Calculated properties

Calculations on AsS (C2/c) (at 3 GPa) with HSE06+D3(BJ) (remark: doubtful) yield an electron effective mass of 0.48 m_e.